Computed values

Compound; Symmetry; Functional; Lowest zone-centre optic mode frequency (negative when imaginary) [1/cm]
tetragonal CuRhLa2B2N2; No. 115; DFT-PBEsol; 111.8
orthorhombic BiAg2SbSe4; No. 67; PET-MAD-S 1.6 (machine-learned potential); -66.36
Rb2K2ZnBi2; R-3m; PET-OMat-S (machine-learned potential); 17.20
Co2Pt2Ni3; Cmmm; EAM (force field); -40.20
tetragonal CoRu4V5; No. 123; PET-OMat-S (machine-learned potential); 66.71
tetragonal Al4Cu3Ru; No. 123; DFT-PBEsol; 67.62
orthorhombic Al3In2PAs4; No. 44; MACE-MPA-0+D3(BJ) (machine-learned potential); 50.72
tetragonal CS2; No. 136; rVV10; 60.05
hexagonal Mn5MgSe6; No. 189; PET-OMat-S (machine-learned potential); 54.92
Cd5HgS3Te3; Cm; MACE-MPA-0 (machine-learned potential); 30.11
cubic Ir2Ta; No. 227; MACE-MPA-0 (machine-learned potential); -100.3
rhombohedral NiCaBr6; No. 148; DFT-PBEsol; 48.56